| crystal | symmetry | case | method | net magnetic moment of the simulation cell (spin only) [Bohr magnetons] | largest atomic spin magnetic moment [Bohr magnetons] |
|---|---|---|---|---|---|
| yttrium scandium indium nitride Y2Sc3In3N8 | C2/m, monoclinic | Ge-on-N substitution (Ge_N) (site 3 of 5), on 1 of 16 sublattice sites | TASK | 1 | 0.348 |